DFT results

| Formula | Space group | Case | Method | Remark | Result |
|---|---|---|---|---|---|
| GeO | P4/nmm | - | HSE06@PBE | - | calculated maximum gap around the Fermi energy 1.516 eV; calculated occupied-unoccupied gap 1.516 eV |
| ordered In0.5Al0.5P0.5Sb0.5 | R3m | neutral vacant Al site (Va_Al), 28 atoms per supercell, pure elements as reference | DFT (PBEsol) | doubtful | defect formation enthalpy ΔH_f 2.6 eV |
| LaIn2Ga4 | Cmm2 | - | PET-OMat-S (machine-learned potential) | - | V/N 23 A^3/atom |
| Na2RuO3 | C2/m | - | DFT (PBE) | - | electronic density of states near the Fermi level (within about 0.4 eV) 0.411 states/eV per atom; spin polarisation near the Fermi level -59.19 %; largest on-site spin moment 1.421 μB |